DFT results

Task: estimate the r2SCAN+U result for MgV2O2(PO4)2 (C2/m).
Answer: theoretical density 3.30 g/cm³

Task: estimate the HSEsol result for SrAg2Se2 (#139).
Answer: theoretical bandgap 1.22 eV

Task: estimate the r2SCAN+U result for Fe2CrO3F3 (#148).
Answer: volume per atom 11.5 A^3/atom

Task: estimate the r2SCAN+U result for tricalcium tungstate (#146).
Answer: formation energy per atom -3.03 eV/atom
Experiment gives Ca3WO6 (P21/c) a formation enthalpy of -3.0372 eV/atom (298 K).

Q: What does r2SCAN+rVV10 give for CaCdGe (#189)?
A: The volume per atom is 22.6 A^3/atom.

Q: What does r²SCAN give for FeNiP (#189)?
A: The formation energy per atom is -0.38 eV/atom.

Q: What does r2SCAN+rVV10 give for Lu2TaC2 (R-3m)?
A: The isolated-layer ionization energy IE (work function if metallic) is 4.31 eV, the work function difference ΔΦ between the two faces of a free-standing layer is 0.00 eV, the theoretical band gap increase from bulk to freestanding monolayer is 0.00 eV, the net magnetic moment per unit area of a freestanding monolayer is 0 μB per nm² and the exfoliation energy (E_exf) is 166.7 meV Å⁻².

Task: estimate the r2SCAN+U result for Mn2BrCl3 (P21).
Answer: volume per atom 23.9 A^3/atom